| crystal | symmetry | method | Tl–Tl nearest-neighbor distance [Å] | shortest Rb–Tl bond length [Å] | shortest Cs–Tl bond length [Å] |
|---|---|---|---|---|---|
| hexagonal Tl27Rb14Cs | No. 189 | r2SCAN meta-GGA | 3.12 | 3.77 | 4.25 |